Simulation summary

| compound | space group | case | theory | result | measured |
|---|---|---|---|---|---|
| cubic CdSe | F-43m, no. 216 | neutral vacancy on the selenium sublattice, 32-atom simulation cell, Se-rich chemical potentials | DFT (PBE) | defect formation enthalpy ΔH_f 2.7 eV | - |
| 6H-SZn | - | - | DFT (PBEsol) | cell length a 3.785 Å; c-axis length 18.57 Å | a = 3.82, c = 18.71 Å (6H) |